## 180° DW on (10-10) in wurtzite-type Al0.667Zn0.167Ti0.167N, IDB* zigzag inversion boundary, a single random decoration of 216 lattice sites
r2SCAN+rVV10 results
remark: not checked against measurements
domain wall energy per unit area: 206 mJ/m²
mean domain-wall motion barrier (rigid planar wall, one step): 382 mJ/m²

## extra sodium atom in a bond-switched, ordinary-density glassy SiO2 model, cell average, taking the minimum-energy configuration from each cell
HSE06 on r2SCAN geometries results
remark: not checked against measurements; the glass is a bond-switching model; charge or spin leaves the guest in some cells; an electronic state is unsure
(+/0) thermodynamic transition level above the valence band edge: 6.81 eV

## HfO2 (polar orthorhombic Pca2₁) doped with Mg on 3.12% of the cation sublattice and charge-balanced by vacancies on 1.56% of O sites, (111)-oriented film at -1% epitaxial strain, biaxial, one Hf31MgO63 special quasirandom structure, uniform switching through the t-phase
r2SCAN results
remark: the same calculation in r2SCAN+rVV10 missed its lab check; real films switch at far lower fields
homogeneous-switching coercive field from the path's steepest slope, forward: 15.5 MV/cm
backward-switching intrinsic Ec, from the steepest gradient of the energy–polarization path: 13.8 MV/cm

## Pca2_1 HfO2 (001) slab in vacuum (8 cation layers), bare slab, polar direction along c, face labels follow the polarization of the bulk-truncated structure
r2SCAN on r2SCAN+rVV10 geometries results
remark: not checked against measurements; the film left that phase as it relaxed, and what it became depends on the search
surface excess energy per unit area relative to the parent crystal, averaged over both sides: 1.508 J/m2
energy difference E − Em (m: bulk monoclinic P21/c phase): 370.0 meV per cation
vacuum level of the positively polarized surface relative to the negatively polarized surface: 0.00 eV